Computed values

loss of one Cl atom from adsorbed SiCl2N(CH3)2 to the surface, forming SiClN(CH3)2* and Cl*, on Si-terminated TaSi2(10-12) was studied in r2SCAN+rVV10//rev-vdW-DF2 (remark: the same calculation in rev-vdW-DF2 missed its lab check; the barrier may be far too high, as the path may not begin at the reactant's lowest pose), where its activation energy from the adsorbed reactant equals 0.74 eV. Within transition-state theory on rev-vdW-DF2//r2SCAN+rVV10, the reaction CH3S* + H2 → MeSH + H* at a full inhibitor layer of methanethiol (bound by MeSH + OH* → CH3S* + H2O; 4.5 per nm²) on amorphous Al2O3 with 7.2 OH per nm² (1.11 nm² cell, gas at 10 Pa) (remark: r2SCAN+rVV10 missed its lab check on layers' densities and losses; one patch of a glass that a learned potential made; the slab has a lower form) is found to have an Ea(from adsorbed state, 250 °C) in the Arrhenius rate law of 1.50 eV, a log10 of the surface reaction rate constant relative to the adsorbed state, k in s⁻¹, T = 250 °C of -4.0, a log10 kr (reverse reaction, kr in s⁻¹) at 250 °C of 3.8, an Ea,des of the gaseous product at 250 °C (Arrhenius) of 0.51 eV, a log10 of the desorption rate constant of the gaseous product in s⁻¹ at 250 °C of 10.9 and a log10 of the fraction of impinging molecules that react at 250 °C of -16.8. Within r2SCAN with half a core hole, an O atom (neighbours In at 2.06 Å (which has 5 O), In at 2.13 Å (6 O), In at 2.15 Å (5 O); 2.97 Å from the defect) at an O vacancy (charge +2; the missing O was bonded to 1 In and 2 Ga; nearest metals In at 2.1 Å, Ga at 2.6 Å, Ga at 2.7 Å, Zn at 3.2 Å and In at 3.3 Å) in amorphous In-Ga-Zn-O (In:Ga:Zn = 2:1:1) (remark: such values missed their lab check; a learned potential made the glass) is found to have a chemical shift of the O K absorption edge onset vs. the same atom with the defect absent of -0.38 eV and an O K-edge XAS centroid shift vs. the same atom in the defect-free structure of -0.11 eV. adsorbed AlHCl2 on Ni(111) was studied in detailed balance with unit sticking on rev-vdW-DF2 (remark: this method missed its lab check on binding energies; some starts fell apart, so it may be short-lived), where its log10(kd/s⁻¹) for desorption at 200 °C equals -1.3, its log10(kd/s⁻¹) for desorption at 300 °C equals 1.7 and its log10(kd/s⁻¹) for desorption at 400 °C equals 3.8. Within ωB97M-V without VV10//ωB97X-D3(BJ), gaseous dmap (name: 1-dimethylamino-2-propoxyl radical) is found to have a μ of 2.08 D. Within HSE06, polar orthorhombic (Pca21) ZrO2 with N on 3.12% of the anion sites and F on 3.12% of the anion sites (Zr32O60N2F2 supercell, cell shape and volume relaxed to zero stress) (remark: not checked against measurements) is found to have a calculated energy band gap (counting any defect levels) of 5.25 eV. A substitutional zinc atom in c-Si (charge -1, spin 1/2, about Cs symmetry, nucleus: Si with 3 Si at 2.33 to 2.36 Å and 1 Zn at 2.36 Å, 3.87 Å from the atom with the most spin, mean of 2 alike) was studied in r2SCAN on HSE06 geometries (remark: the isotropic part lacks core polarization), where its isotropic hyperfine constant a(²⁹Si) equals -14.4 MHz and its ²⁹Si anisotropic HFCC A_aniso (A∥ = A_iso + 2A_aniso) equals -4.69 MHz. Within PBEsol on rescaled r2SCAN geometries, interstitial N paired with Ti substituting for Mo in Mo (Im-3m) (separated by 3.52 Å, 2 host atoms adjacent to both, 6 Mo around N, 108-site supercell) (remark: not checked against measurements; the interaction reaches far, so further shells and periodic images may matter) is found to have an E_bind (> 0 attractive, < 0 repulsive) of 0.078 eV.